We ran r²SCAN on Co_Fe (8-fold site) in hexagonal Fe5Ge3 in P63/mcm (substitution level 1/20) and found that its electronic density of states near the Fermi level (within about 0.4 eV) is 0.692 states/eV per atom, its spin polarisation near the Fermi level is -55.33 % and its largest on-site spin moment is 2.824 μ_B.
When the (001) face of orthorhombic Sc2SiSe in Cmcm (7.4 Å thick film) is calculated with PET-OMAD-S (machine-learned potential), the surface energy γ is 1.30 J m⁻².
We ran DFT-LDA on the (110) face of tetragonal RuPtNi2Al2 in P4mm (3.9 Å thick film) and found that its electronic density of states near the Fermi level (within about 0.2 eV) is 0.864 states/eV per atom.
We ran mBEEF on a sheet of ZrBrCl in P21/m (1 layer) and found that its hole conductivity effective mass (directional harmonic mean) is 1.013 mₑ.
We ran HLE16 on Ti_i^{0} in orthorhombic CaMg2Ti2O7 in Imm2 (24-atom simulation cell) and found that its total magnetization of the cell is 4 μ_B and its largest on-site spin moment is 1.248 μ_B.
When D03 Fe3Al is calculated with PBEsol+DMFT, the maximum dynamically screened moment of a d shell in the paramagnetic state is 2.209 μ_B and the largest instantaneous d-electron local moment is 2.538 μ_B.
We ran TM on orthorhombic BaPd3Ge in Imma and found that its electronic density of states near the Fermi level (within about 0.4 eV) is 0.425 states/eV per atom.
We ran SevenNet-l3i5 (machine-learned potential) on MnAu3 in P63/mmc (remark: not the ground state) and found that its ΔHf is -0.03 eV/atom.
When Pd_Hg^{0} in monoclinic Rb2PdHg2Cl8 in C2/m (26-site supercell, all Δμ = 0 relative to the elemental phases) is calculated with HSE, the formation energy E_f is 0.55 eV.
We ran HSE on Ni_Fe in monoclinic Rb3FeO3 in C2/m (substitution level 1/4) and found that its substitution energy is 1.97 eV.
When tetragonal ordered Zr0.25Ti0.75Au in P4mm is calculated with r²SCAN, the lattice parameter a is 4.790 Å and the unit-cell parameter c is 6.152 Å.
We ran PET-MAD-S 1.6 (machine-learned potential) on a neutral Te-on-Zr antisite in Zr2N2Te in P-3m1 (30-atom cell, from the pure elements) and found that its formation energy E_f is 6.97 eV.
We ran MACE-MPA-0 (machine-learned potential) on tetragonal MnPd4Cu4 in I4/mmm and found that its mean atomic volume is 13.9 A^3/atom.
When the (10-10) face of rhombohedral V6Au in R-3 (6.4 Å thick film) is calculated with GGA-PBEsol, the electronic density of states near the Fermi level (within about 0.2 eV) is 1.253 states/eV per atom.
We ran r²SCAN on the (11-20) face of rhombohedral CoPt2Ni2 in R3m (5.3 Å thick film) and found that its surface energy γ is 2.05 J m⁻².
We ran HSE12s on a 2D sheet of monoclinic Ga6Te3SeS2 in Cm (2 layers thick) (remark: doubtful) and found that its VBM depth below vacuum is 5.52 eV.
We ran r²SCAN on V_Ti^{0} in tetragonal Mg2TiRh4In in P4/mmm (32-atom simulation cell) and found that its electronic density of states near the Fermi level (within about 0.4 eV) is 0.384 states/eV per atom.
We ran HSE on the (001) face of monoclinic TaPd3 in P21/m (9.0 Å thick film) and found that its electronic density of states near the Fermi level (within about 0.2 eV) is 0.561 states/eV per atom.
When V_Hf^{0} (site 1 of 3) in orthorhombic Hf2TiN2O3 in Amm2 (48-atom simulation cell) is calculated with GGA-PBEsol (remark: doubtful: two programs disagree under PBEsol), the calculated width of the largest electronic gap close to EF is 1.380 eV.
When La8Ge5Bi in I-4 is calculated with HSE12+SOC, the electronic density of states near the Fermi level (within about 0.4 eV) is 0.477 states/eV per atom.
We ran GGA-PBEsol on the (010) face of orthorhombic Rh2CoCu2Al5 in Amm2 (8.3 Å thick film) and found that its net spin moment is 0.01 μB/atom.
We ran HSE on the (001) face of monoclinic RuInO4 in P2/c (5.2 Å thick film) (remark: not the ground state) and found that its conduction band minimum below the vacuum level is 5.01 eV.
We ran r²SCAN+rVV10 on the (110) face of tetragonal VRh in P4/mmm (3.8 Å thick film) and found that its surface energy γ is 3.05 J m⁻².
We ran GGA-PBEsol on Pb_Cu in tetragonal CuHg2GaTe4 in I-42m (substitution level 1/4) and found that its calculated HOMO-LUMO gap is 0.000 eV.
We ran M05 on monoclinic Bi3SbS2Te4 in Pm and found that its calculated width of the largest electronic gap close to EF is 1.667 eV and its calculated HOMO-LUMO gap is 1.667 eV.
We ran r²SCAN on the (110) face of tetragonal Ag3Cu7 in P4mm (7.7 Å thick film) and found that its surface energy γ is 1.38 J m⁻².
When tetragonal V2RhGa in I4/mmm is calculated with PET-OMat-S (machine-learned potential) (remark: without LO-TO splitting), the top zone-centre optical mode is 291 cm⁻¹.
We ran r²SCAN on U_W^{0} in tetragonal U2W in I4/mmm (27-atom simulation cell) and found that its mean outward relaxation of the nearest neighbours around the defect is -0.044 Å and its maximum displacement of a host atom from its unrelaxed position is 0.089 Å.
We ran N12-SX on Pb_In (site 1 of 2) in rhombohedral In3Te4 in R-3m (substitution level 1/12) and found that its electronic density of states near the Fermi level (within about 0.4 eV) is 0.169 states/eV per atom.
When In_Au in monoclinic TiAu4 in C2/m (substitution level 1/24) is calculated with r²SCAN, the lattice parameter a is 9.238 Å, the lattice constant b is 4.044 Å, the unit-cell parameter c is 6.493 Å, the mean distance between the dopant and its 12 nearest neighbours is 2.918 Å and the ΔV/V (per-atom volumes) is 0.961 %.
We ran r²SCAN-L on the (110) face of tetragonal Ti3MoGa2 in P4/mmm (9.0 Å thick film) (remark: doubtful: it includes the strain energy of another functional's geometry) and found that its surface energy γ is 1.81 J m⁻².
When a thin (100)-oriented layer of RuIn3 (thickness ≈ 7 Å, Ga substituted for the outermost In) is calculated with GGA-PBEsol, the mean NN distance is 2.533 Å, the thickness excluding van der Waals radii is 5.729 Å and the distance from a substituted site to the nearest host atom in the film is 2.368 Å.